Calculated properties

[SevenNet-l3i5 (machine-learned potential)] AlGa5Se3S3, neutral Se on the Ga site (next to 1 Al, 2 S and 1 Se) in a sheet, relative to the pure elements, supercell of 36 atoms: defect formation energy = 1.51 eV
[revPBE] CuAu-ordered In0.5Ga0.5P (space group P-4m2), neutral P on the In site, relative to the pure elements, supercell of 32 atoms (remark: doubtful: it includes the strain energy of another functional's geometry): defect formation energy = 1.98 eV
[r2SCAN meta-GGA] CuPt-ordered Ga0.5Al0.5As, neutral As vacancy defect (next to 1 Al and 3 Ga), relative to the pure elements, supercell of 64 atoms (remark: doubtful: it includes the strain energy of another functional's geometry): defect formation energy = 4.23 eV
[DFT-LDA] InAlSbBi (space group R3m), neutral Al on the Sb site, relative to the pure elements, supercell of 28 atoms (remark: doubtful: it includes the strain energy of another functional's geometry): defect formation energy = 2.02 eV
[MS2] TiPtSi (space group I-4m2), neutral Pt vacancy defect, biaxially strained by -0.8% in the (001) plane (ordered-cell indices), supercell of 24 atoms, chemical potentials of the pure elements (remark: doubtful: it includes the strain energy of another functional's geometry): defect formation energy = 3.34 eV
[DFT (PBE)] 2H-AlN, neutral N vacancy defect, aluminum-rich, 48 atoms/cell: defect formation energy = 3.13 eV
[DFT (PBE)] HgZn7S6Se2 (space group Cm), neutral Zn-on-S antisite (site 5 of 6), 32-atom cell, from the pure elements: defect formation energy = 4.16 eV
[MACE-MPA-0 (machine-learned potential)] ordered ZnS0.5Se0.5 (space group P-4m2), neutral S vacancy defect, -1% biaxial (001) strain, 32-atom supercell, elemental reference states: defect formation energy = 3.60 eV
[DFT (PBEsol)] ordered ZrSi0.5Ge0.5O4 (space group C2), neutral O vacancy defect (next to 1 Si), relative to the pure elements, supercell of 24 atoms (remark: doubtful: it relaxed to a cell whose proportions differ from the given one's by over 8%): defect formation energy = 5.84 eV
[DFT (PBE)] beta-SiC, neutral H interstitial, silicon-rich, 54 atoms/cell: defect formation energy = 2.59 eV
[DFT (PBE)] delta-Al3Ni2 (space group P-3m1), neutral Ni vacancy defect, nickel-rich, 30 atoms/cell: defect formation energy = 2.01 eV
[DFT (PBE)] Ga5Al2PAs6 (space group R3m), neutral P interstitial, 42-atom cell, from the pure elements: defect formation energy = 2.86 eV
[DFT (PBE)] Cs2HgGeCl6 (space group Amm2), neutral Cu interstitial, relative to the pure elements, supercell of 30 atoms (remark: doubtful: it includes the strain energy of another functional's geometry): defect formation energy = 1.79 eV
[DFT-LDA] ordered GaAs0.25Sb0.75 (space group R3m), neutral As vacancy defect, relative to the pure elements, supercell of 32 atoms (remark: doubtful: it includes the strain energy of another functional's geometry): defect formation energy = 2.73 eV
[PET-OMat-S (machine-learned potential)] fluorite-type PtGa2, neutral Ga vacancy defect, platinum-rich, 24 atoms/cell: defect formation energy = 0.41 eV
[DFT (PBEsol)] AlP (space group Pa-3), neutral Al vacancy, 32-atom cell, Al-rich: defect formation energy = 3.55 eV